Calculated properties

Compound, Symmetry, System, Theory, Ionization potential [eV]
Pt4SnSe10, C2/m, "2D form, 1L nanosheet", PBE+D3(BJ), 5.38